PBEsol ΔSCF on r²SCAN+rVV10 geometries predicts that a Ti atom (in Cl3Ti; bonded to 3 Cl, and to 2 O of the surface) of the adsorbed product of the step TiCl4 → TiCl3* + Cl* on clean MgO(100) surface (θ = 0.71 nm⁻²) (remark: its lab check passed, but had no case like this; its calibration, in a metal, may not carry over; the product may have lower forms; less sure, as electrons probably drifted into a level that the hole pulls down; less sure for a transition metal in a compound) has a Ti 2p3/2 binding energy (referenced to the vacuum level of the adsorbate-free surface, calibrated to one measured line) of 461.33 eV.